{"formula": "Fe2RhPd", "sg": "P4/mmm", "xc": "PBE", "remark": "not the ground state", "theoretical density [g/cc]": 9.798, "average nearest-neighbor distance [angstrom]": 2.643, "cell parameter a [angstrom]": 2.724, "lattice parameter c [angstrom]": 7.332, "⟨dNN⟩ (Rh site, 12-fold coordination) [angstrom]": 2.659}